Calculated properties

band alignment (HSE06, as a correction to r2SCAN+rVV10) predicts that the (0001) surface of Dy6OsO12 (R-3) (remark: 4f levels left out) has a limiting barrier from CdTe by HSE06 of -0.24 eV, a barrier for holes from CdTe by HSE06 at the most stable face of 0.03 eV and a barrier for electrons from CdTe by HSE06 at the most stable face of -0.24 eV.
band alignment (HSE06, as a correction to r2SCAN+rVV10) predicts that the zincblende BeTe (110) surface has a limiting barrier from CdTe by HSE06 of -0.07 eV, a barrier for holes from CdTe by HSE06 at the most stable face of -0.07 eV and a barrier for electrons from CdTe by HSE06 at the most stable face of 1.19 eV.
band alignment (HSE06, as a correction to r2SCAN+rVV10) predicts that the Mg2SnSiP4 (110) surface (No. 82) has a limiting barrier from CdTe by HSE06 of 0.23 eV, a barrier for holes from CdTe by HSE06 at the most stable face of 0.23 eV and a barrier for electrons from CdTe by HSE06 at the most stable face of 0.52 eV.
band alignment (HSE06, as a correction to r2SCAN+rVV10) gives the Zn2TiO4 (110) surface (No. 122) (remark: about 1.4 eV more on a face of like energy) a limiting barrier from CdTe by HSE06 of -0.25 eV and a barrier for electrons from CdTe by HSE06 at the most stable face of -0.25 eV.
band alignment (HSE06, as a correction to r2SCAN+rVV10) predicts that the γ-MnSe (10-10) surface (remark: about 0.3 eV more on a face of like energy) has a limiting barrier from CdTe by HSE06 of 0.54 eV and a barrier for electrons from CdTe by HSE06 at the most stable face of 0.54 eV.
band alignment (HSE06, as a correction to r2SCAN+rVV10) gives the Zn3(BO3)2 (011) surface (No. 58) a limiting barrier from CdTe by HSE06 of 1.40 eV, a barrier for holes from CdTe by HSE06 at the most stable face of 1.40 eV and a barrier for electrons from CdTe by HSE06 at the most stable face of 1.83 eV.